First-principles data

According to LAK on r2SCAN geometries, an O atom (bonded to 1 Ga and 2 Zn at 1.83 to 2.04 Å) in underdense amorphous InGaZnO4 of density 5.24 g/cm³ (defect-free, quenched sample 6) (remark: such values missed their lab check; a learned potential made the glass; the sign means little, as η is near 1) has a ¹⁷O quadrupolar coupling constant C_Q of 4.03 MHz.